Calculated properties

PBE+U gives trigonal LaCrTeO6 [P-31c] a cell length a of 5.240 Å and a lattice constant c of 10.45 Å.